Calculated properties

| Crystal | Space group | Functional | Formation energy [eV/atom] |
|---|---|---|---|
| Sr3SiO5 | P4/ncc | HSE | -3.04 |
| Hf₅Pb₂B₈ | P6̄m2 | r²SCAN | -0.83 |